Simulation summary

Crystal	Symmetry	Case	Method	Mean distance from Mo to its 12 nearest neighbours [Å]
MoWB$_{8}$	Pmmn	2 + 2 superlattice	DFT-PBEsol	2.272